{"compound": "CsAsF₄(100) surface", "space_group": "C2, No. 5", "system": "thickness t = 19.0 Å", "method": "HSE06", "E_vac − E_VBM [eV]": 7.68}
{"compound": "Sn3Si5Ge8", "space_group": "R3m", "method": "r²SCAN+SOC", "remark": "doubtful: it includes the strain energy of another functional's geometry", "formation energy [eV atom⁻¹]": 0.08}